Compound  Space group  System  Functional  Result
rhombohedral HfVO4  R-3m  -  CHGNet 0.3.0 (machine-learned potential)  wavenumber of the lowest-lying optical phonon at the Brillouin zone centre (negative if imaginary) -202.8 1/cm
FeS  P63/mmc  -  CHGNet 0.3.0 (machine-learned potential)  wavenumber of the lowest-lying optical phonon at the Brillouin zone centre (negative if imaginary) -142.7 1/cm
CuAu-ordered Ga2PAs  -  biaxially strained by -3% in the (001) plane  DFT-PBE  wavenumber of the lowest-lying optical phonon at the Brillouin zone centre (negative if imaginary) 81.61 1/cm
tetragonal ScPb2NbO6  P4/mmm  -  DFT (r2SCAN)  wavenumber of the lowest-lying optical phonon at the Brillouin zone centre (negative if imaginary) -214.4 1/cm
tetragonal Ta2PtCu  P4/mmm  -  SevenNet-l3i5 (machine-learned potential)  wavenumber of the lowest-lying optical phonon at the Brillouin zone centre (negative if imaginary) 76.13 1/cm
rhombohedral MgZnO2  R-3m  -  PET-OMat-S (machine-learned potential)  wavenumber of the lowest-lying optical phonon at the Brillouin zone centre (negative if imaginary) 152.3 1/cm
rhombohedral Al2AsSb  R3m  -  MACE-MPA-0+D3(BJ) (machine-learned potential)  wavenumber of the lowest-lying optical phonon at the Brillouin zone centre (negative if imaginary) 59.28 1/cm
1T-niobium diselenide  -  biaxially strained by -1% in the (0001) plane  r²SCAN+rVV10  wavenumber of the lowest-lying optical phonon at the Brillouin zone centre (negative if imaginary) 152.4 1/cm
trigonal Pd3CoSe2Te2  P3m1  -  MACE-MPA-0 (machine-learned potential)  wavenumber of the lowest-lying optical phonon at the Brillouin zone centre (negative if imaginary) 13.55 1/cm
rhombohedral Cd2I3Cl  R-3m  -  PBE+D3(BJ)  wavenumber of the lowest-lying optical phonon at the Brillouin zone centre (negative if imaginary) 37.28 1/cm; direction-averaged optical dielectric constant 4.762; zero-frequency electronic refractive index (directional average) 2.182
cubic SrCaRu2O6  Fm-3m  -  PET-OMat-S (machine-learned potential)  wavenumber of the lowest-lying optical phonon at the Brillouin zone centre (negative if imaginary) -233.8 1/cm
ReO3-type molybdenum trioxide  Pm-3m  in the unit cell of ReO3  DFT (r2SCAN)  wavenumber of the lowest-lying optical phonon at the Brillouin zone centre (negative if imaginary) -445.2 1/cm
orthorhombic La2PdPtSi4  Amm2  -  MACE-MPA-0 (machine-learned potential)  wavenumber of the lowest-lying optical phonon at the Brillouin zone centre (negative if imaginary) 40.37 1/cm
InAl2Sb3  P3m1  at 3 GPa  DFT-PBEsol  wavenumber of the lowest-lying optical phonon at the Brillouin zone centre (negative if imaginary) 28.72 1/cm
cubic MnPd2Al  Fm-3m  in the unit cell of MnCu2Al  PET-OMat-S (machine-learned potential)  wavenumber of the lowest-lying optical phonon at the Brillouin zone centre (negative if imaginary) 161.1 1/cm
triclinic Sc8InGaAl2N12  P-1  biaxially strained by -3% in the (001) plane  DFT-PBE  wavenumber of the lowest-lying optical phonon at the Brillouin zone centre (negative if imaginary) 131.4 1/cm
CuAu-ordered CuInS2  P-4m2  -  DFT-PBE  wavenumber of the lowest-lying optical phonon at the Brillouin zone centre (negative if imaginary) 63.92 1/cm
rhombohedral CoNiAl3  R3m  -  EAM (force field)  wavenumber of the lowest-lying optical phonon at the Brillouin zone centre (negative if imaginary) 102.2 1/cm
orthorhombic SrCd2O3  Cmmm  -  CHGNet 0.3.0 (machine-learned potential)  wavenumber of the lowest-lying optical phonon at the Brillouin zone centre (negative if imaginary) -241.7 1/cm
ErSc  P-6m2  -  PET-OMat-S (machine-learned potential)  wavenumber of the lowest-lying optical phonon at the Brillouin zone centre (negative if imaginary) 101.3 1/cm
trigonal Hf5NbC4  P-3m1  -  MACE-MPA-0 (machine-learned potential)  wavenumber of the lowest-lying optical phonon at the Brillouin zone centre (negative if imaginary) -31.08 1/cm
orthorhombic PtNiSi2  Pmc2_1  -  DFT (r2SCAN)  wavenumber of the lowest-lying optical phonon at the Brillouin zone centre (negative if imaginary) 74.69 1/cm
rhombohedral InGaAl2Se6  R3  -  DFT-PBEsol  wavenumber of the lowest-lying optical phonon at the Brillouin zone centre (negative if imaginary) 70.63 1/cm
CsRbH2  P4/mmm  -  DFT-PBE  wavenumber of the lowest-lying optical phonon at the Brillouin zone centre (negative if imaginary) 17.21 1/cm; direction-averaged optical dielectric constant 3.417; zero-frequency electronic refractive index (directional average) 1.849; birefringence Δn (ne − no) -0.008
WMoCSi  P3m1  -  DFT-PBE  wavenumber of the lowest-lying optical phonon at the Brillouin zone centre (negative if imaginary) 163.7 1/cm
L10 NiFe  P4/mmm  ε_[001] = +1%, uniaxial  DFT-PBEsol  wavenumber of the lowest-lying optical phonon at the Brillouin zone centre (negative if imaginary) 208.7 1/cm
rhombohedral Sc3InO6  R3  -  MACE-MPA-0 (machine-learned potential)  wavenumber of the lowest-lying optical phonon at the Brillouin zone centre (negative if imaginary) 158.5 1/cm
SnSeTe  -  sheet  DFT-PBEsol  wavenumber of the lowest-lying optical phonon at the Brillouin zone centre (negative if imaginary) 33.92 1/cm
hexagonal In2SeS  P-6m2  +3% (0001) biaxial strain, out-of-plane dimension fixed  PBE+D3(BJ)  wavenumber of the lowest-lying optical phonon at the Brillouin zone centre (negative if imaginary) 17.52 1/cm
hexagonal LiCuS  P6_3/mmc  biaxially strained by +2% in the (0001) plane  DFT-PBE  wavenumber of the lowest-lying optical phonon at the Brillouin zone centre (negative if imaginary) 43.14 1/cm
γ-TiCu  P4/nmm  at 6 GPa  PET-OMAD-S (machine-learned potential)  wavenumber of the lowest-lying optical phonon at the Brillouin zone centre (negative if imaginary) 189.7 1/cm
orthorhombic W2MoSi6  C222  biaxially strained by -1% in the (010) plane  DFT-PBEsol  wavenumber of the lowest-lying optical phonon at the Brillouin zone centre (negative if imaginary) 159.2 1/cm